Calculated properties

Formula  Space group  Theory  Remark  Result
ordered Mg₀.₆Zn₀.₃Hg₀.₁S₀.₂Te₀.₈  Cm, no. 8  HSE  -  hole conductivity effective mass (directional harmonic mean) 0.360 m_0; enthalpy of mixing ΔH_mix from the R3m end members Mg₃Zn₂STe₄ and Mg₃Hg₂STe₄ -2.951 meV per atom
LiPoO₂Br  P2₁/m, no. 11  r²SCAN+rVV10  doubtful  hole conductivity effective mass (directional harmonic mean) 2.089 m_0
Be₄SbAsN₆  Cm, no. 8  HSE  -  hole conductivity effective mass (directional harmonic mean) 0.683 m_0; enthalpy of mixing ΔH_mix from the Cmc21 end members Be₂SbN₃ and Be₂AsN₃ 9.059 meV per atom
As₂OSeS  C2/m, no. 12  HSE06+D3  -  hole conductivity effective mass (directional harmonic mean) 0.595 m_0